DFT results

| Formula | Space group | Method | DOS within ~0.2 eV of EF [states/eV per atom] |
|---|---|---|---|
| RuPt2Ni2Ga5 | P4mm, #99 | r2SCAN+rVV10 | 0.390 |